- 4H-SiC in P63mc, Sn on C's site, 4H polytype, hexagonal (h) C site, charge +2, no free-carrier scattering, averaged over directions: PBEsol (partly with r2SCAN force constants) + T-matrix and Boltzmann transport (remark: the same calculation in r2SCAN missed its lab check on dopants that give free carriers; the defect's scattering is probably a little low; rough, as its electronic state depends on the k-points; the force constants are rough; sensitive to a small gap between the defect's levels) threshold defect concentration (lowering the lattice thermal conductivity at 300 K by 10%) 8.3e+17 cm⁻³, threshold defect concentration (lowering the lattice thermal conductivity at 300 K by 50%) 1.6e+19 cm⁻³
- corundum (Al₂O₃), Ge atom occupying an Al lattice site, charge -1, no free-carrier scattering, averaged over directions: PBEsol (partly with r2SCAN force constants) + T-matrix and Boltzmann transport (remark: the same calculation in r2SCAN missed its lab check on dopants that give free carriers; the defect's scattering is probably a little low) threshold defect concentration (lowering the lattice thermal conductivity at 300 K by 10%) 2.3e+19 cm⁻³, threshold defect concentration (lowering the lattice thermal conductivity at 300 K by 50%) 4.1e+20 cm⁻³
- cubic diamond (C), substitutional H, charge +1, H relaxed off the site, no free-carrier scattering: PBEsol (partly with r2SCAN force constants) + T-matrix and Boltzmann transport (remark: the same calculation in r2SCAN missed its lab check on dopants that give free carriers; from a small supercell, whose images affect the defect strongly) threshold defect concentration (lowering the lattice thermal conductivity at 300 K by 10%) 2e+18 cm⁻³, threshold defect concentration (lowering the lattice thermal conductivity at 300 K by 50%) 2.7e+19 cm⁻³